{"formula": "amorphous SiO2 surface with 4.1 OH groups per nm²", "case": "band of the bend of OH bonded to Si (mixed with the motion of the slab's own bonds; the 3rd highest in wavenumber of 3 such; one mode per cell) at the reacting site before the step O-H* + SiMe2(NMe2)2 → O-SiMe(NMe2)2* + CH4, 1.5 nm² cell", "xc": "DFT-PBEsol", "remark": "such values missed their lab check in r2SCAN+rVV10; one small patch, and a learned potential made the glass; less sure, as it couples to atoms that were held", "harmonic frequency ω [cm⁻¹]": 814}